## HfZrO4 (Pc), N on O's site next to Y on Zr's site, polar orthorhombic phase, Hf and Zr in alternate (001) planes, charge +1, spin 1/2, on the O site with 2 Hf and 1 Zr at a mean 2.11 Å, about C1 symmetry, nucleus: Hf with 6 O at 2.01 to 2.20 Å and 1 N at 2.16 Å, 2.16 Å from the atom with the most spin
DD-PBE0 on HSE06 geometries results
remark: the isotropic part lacks core polarization
A_iso(¹⁷⁷Hf): -11.5 MHz
¹⁷⁷Hf anisotropic hyperfine parameter b (A∥ = a + 2b): 0.45 MHz